1. ordered Ga₀.₂₅Al₀.₇₅P [P4̄3m], aluminum-site cerium, ordered alloy: DFT-r2SCAN no. of unpaired e⁻ (charge +1) 0.0, no. of unpaired e⁻ (charge 0) 1, μ_Ce in the PAW sphere at defect charge state q = 0 0.93 μB
2. cubic La₂O₃, lanthanum-site aluminum, at the 24d position, 6 × O at ⟨d⟩ = 2.45 Å: DFT-r2SCAN no. of unpaired e⁻ (charge +2) 0.0, no. of unpaired e⁻ (charge 0) 0.0, no. of unpaired e⁻ (charge -1) 1, no. of unpaired e⁻ (charge -2) 0.0, μ_Al in the PAW sphere at defect charge state q = -1 0.00 μB